## MnHfO3 (R-3)
r2SCAN meta-GGA results
compression modulus: 161 GPa

## Mg2TeSe (P-4m2)
r2SCAN+rVV10 results
compression modulus: 44 GPa